Computed values

[Ti(OH)$_4$(H$_2$O)$_2$] dissolved in water, distorted octahedral coordination, spin singlet
functional: B3LYP-D4/C-PCM with no outer waters
shortest bond length from Ti to hydroxide: 1.843 Å
longest bond length from Ti to hydroxide: 1.900 Å
shortest bond length from Ti to water: 2.320 Å
longest bond length from Ti to water: 2.424 Å